Compound & Symmetry & System & Functional & Remark & Result \\
\hline
rearranged form of bare β-Si3N4(0001) & - & one impact of a neutral 50 eV Ar atom, incident along the normal, aimed at a point 0.1 Å from the highest atom, which is N, on a line that passes 0.10 Å from N at the top and 1.47 Å from Si 0.6 Å below the top, slab at 0 K, depths below the host's highest atom, negative above it & r2SCAN molecular dynamics & one trajectory, not a mean & nearest-neighbor distance of the projectile at t = 39 fs 2.09 Å; nearest-neighbor distance of the projectile at t = 92.3 fs 2.78 Å; nearest-neighbor distance of the projectile at t = 137 fs 2.70 Å; nearest-neighbor distance of the projectile at t = 185.2 fs 3.05 Å; nearest-neighbor distance of the projectile at t = 216.2 fs 3.80 Å \\
alpha-quartz SiO2 & P3221 & P on Si's site next to P on Si's site, net spin 1 μB at charge -1 and 0 μB at charge -2, in a metastable form at charge -2 & DD-r2SCAN & one charge is never the lowest (negative U); it has rearranged away from the named sites & (−2/−1) thermodynamic transition level above the valence band edge 8.31 eV; (−2/−1) thermodynamic transition level below the conduction band edge 2.27 eV \\
m-HfO$_2$(-111) fluorinated to 18.3 F atoms/nm² & - & one impact of a neutral 25 eV F atom, incident along the normal, aimed at a point 0.1 Å from the highest Hf atom, on a line that passes 0.54 Å from F 1.8 Å above the top and 0.10 Å from Hf at the top, slab at 0 K & r2SCAN+rVV10 on r2SCAN geometries & not checked against measurements; one trajectory, not a mean & lasting ΔE: relaxed slab with F and whatever it lost, at rest, minus pristine slab and free F 1.88 eV \\
Ru2Al3 & I4/mmm & La migration by the vacancy mechanism, on Al's site, paired with a vacancy of Al & optB86b-vdW on r2SCAN geometries & not checked against measurements & solute–vacancy binding enthalpy at 0 K (positive when the pair is bound) 1.43 eV \\
wurtzite GaN & P63mc & Mn on Ga's site next to Sn on Ga's site, charge 0, spin 5/2, about C1 symmetry, nucleus: Ga with 4 N at 1.90 to 1.96 Å, 3.17 Å from the atom with the most spin, mean of 2 alike & r2SCAN on HSE06 geometries & the isotropic part lacks core polarization; in a test radical the isotropic part was over 25% off the all-electron value & A$_{iso}$(⁶⁹Ga) 11.0 MHz; dipolar hyperfine coupling T(⁶⁹Ga) (A∥ = A$_{iso}$ + 2T) 0.61 MHz \\
C & Fd-3m & Mg on C's site next to Si on C's site, in its lowest form at each charge & hybrid DFT (HSE06) & - & ΔV$_{rel}$ (q = +1, E$_F$ = E$_V$) 15.7 Å^3; defect relaxation volume in charge state +1 at E$_F$ = E$_{CBM}$ 16.5 Å^3; lowest (most negative or least positive) strain derivative of the formation energy among defect orientations, (001) biaxial tension, charge state +1, Fermi level at the valence band maximum -878 meV/%; max. slope of formation energy vs. (001) biaxial tensile strain across orientational variants of the defect, q = +1, E$_F$ = VBM -775 meV/%; strain derivative of the defect formation energy for uniaxial stress along [110] (tensile strain positive), charge state +1, E$_F$ at the VBM, minimum over defect orientations -577 meV/%; upper limit over orientations of the formation energy vs. tensile strain slope, uniaxial stress along [110], charge +1, Fermi energy at the valence band edge -221 meV/% \\
tetragonal (P42/nmc) Hf0.75Zr0.25O2 with Ba on 3.12% of the cation sites and compensating vacancies on 1.56% of the O sites & - & stress-free, one quasi-random Hf23Zr8BaO63 cell & HSE06 on r2SCAN+rVV10 geometries & not checked against measurements; the tetragonal cell is distorted, and is tetragonal only on average & ΔE$_{HOMO}$ relative to the polar Pca2_1 phase, aligned at the anions -0.03 eV; conduction band minimum relative to that of the polar Pca21 phase (aligned at the anions) 0.30 eV \\
ordered Hf$_{0.5}$Zr$_{0.5}$O$_2$ & Pc & $\mathrm{Vac_{Hf}}$ defect, net spin 1 μB at charge -3 and 0 μB at charge -4 & HISS & one charge is never the lowest (negative U); such barriers missed their lab check, and real ones can be far lower & classical barrier to electron trapping by the defect in charge state -3, from configuration-coordinate curves 0.94 eV; Marcus barrier for electron capture in charge state -3 0.79 eV \\
reaction of adsorbed cyclo[C(CH$_2$CH)CHCHCHCH] with adsorbed O to adsorbed cyclo[C(CH$_2$C)CHCHCHCH] and OH on Ir(100) & - & - & rev-vdW-DF2 & this method missed its lab check; a lower minimum lies just before the saddle & activation barrier with respect to the separately adsorbed reactants 0.46 eV \\
a-InGaO (In:Ga = 1:1) & - & Ga atom (bonded to 4 O; 3.54 Å from the defect) at an O vacancy (charge +2; the missing O was bonded to 2 In and 2 Ga; nearest metals Ga at 2.0 Å, Ga at 2.1 Å, In at 2.4 Å, In at 2.5 Å and Ga at 3.2 Å) & LAK on r2SCAN geometries & such values missed their lab check; a learned potential made the glass & ⁷¹Ga quadrupole coupling constant (C_Q) -17.0 MHz \\
hydroxylated α-Al$_2$O$_3$(0001) slab bearing 15.3 bridging OH per square nanometer of surface & - & band of the symmetric C-H stretch of CH3 bonded to Al (2 modes per cell) at the reacting site after the step O-SiMe3* + AlMe3 → O-AlMe2* + SiMe4 (earlier: SiMe3(NMe2) binds at O-H and loses NMe2 as HNMe2), 1.4 nm² cell & rev-vdW-DF2 & such values missed their lab check in r2SCAN+rVV10; the product may have lower forms & mean harmonic wavenumber weighted by IR intensity 2896 cm-1 \\
2H-aluminum nitride & - & $\mathrm{Ge_{Al}}$–$\mathrm{Ge_{Al}}$, charge +1, spin 1/2, about Cs symmetry, nucleus: Al with 4 N at 1.88 to 1.90 Å, 6.23 Å from the atom with the most spin, mean of 2 alike & hybrid DFT (HSE06) & this charge is never the stable one & e²qQ/h of ²⁷Al 1.84 MHz; asymmetry parameter of the electric-field-gradient (EFG) tensor 0.06; net spin within the atom's Voronoi cell 0.003 electrons; PAW-sphere s spin population of the atom 0.002 electrons; N$_p$↑ − N$_p$↓ in the atom's PAW sphere 0.001 electrons \\
solute W atom at the [1-10] symmetric tilt CSL boundary Σ19(331) in FCC Cu & - & substituting for Cu 2.3 Å from the boundary plane, one solute atom per 1.11 nm² & DFT (r2SCAN) & this method missed its lab check & energy change on moving the solute from a substitutional site in bulk Cu to the segregation site -0.38 eV \\
arsenic vacancy (V_As) close to the interface of indium-terminated InAs(001) with Al$_2$O$_3$ & - & 2.0 Å into the InAs from interface 1, the upper cation-terminated (001) face of InAs against Al2O3, at a site bonded to 4 In & DFT (r2SCAN) & one site in one model; includes a wider rearrangement of the stack; the defect moves or rebonds away from this site; not converged with the cell's size; the same calculation in HSE06 missed its lab check & spacing of the (q/q−1) and (q+1/q) charge transition levels, U_eff = ε(q/q−1) − ε(q+1/q), at q = -2 -0.69 eV \\
reaction Ni(tmeda)Cl* + Al(CH3)2Cl2* → Ni(tmeda)(CH3)Cl* + Al(CH3)Cl2* on Al-terminated NiAl(100) & - & tmeda: tetramethylethylenediamine & r2SCAN+rVV10//rev-vdW-DF2 & this method puts whole depositions too far uphill; a bond is so stretched that an adsorbate may be little more than its pieces & energy of reaction with all species adsorbed separately 0.37 eV \\
reaction Si3H8* + F* → SiH3SiH2SiH2* + HF* on Si-terminated PtSi(011) (axes b < a < c) precovered with 5.1 F per nm² & - & 1.58 nm² cell & RPBE//rev-vdW-DF2 & the clean surface's value is doubtful & ΔE$_{TS}$ relative to the clean surface (gas-phase reference for both) 1.52 eV \\